Calculated properties

- DyWC2 (Pnma, no. 62): r²SCAN (remark: metallic, and in good metals electrons carry most of the heat) K/μ 1.77, longitudinal sound velocity 5.70 km/s, sound velocity vT (shear mode) 3.24 km/s, mean acoustic wave velocity 3.60 km/s, θD 456 K, amorphous limit of the lattice thermal conductivity 1.2 W/m-K
- Hf2FeIr (Fm-3m): r²SCAN modulus of elasticity in shear 74.8 GPa, Young's modulus 198 GPa, negative ratio of transverse to axial strain 0.32, mass density 15 g cm⁻³, bulk modulus of elasticity 187 GPa, universal anisotropic index 0.02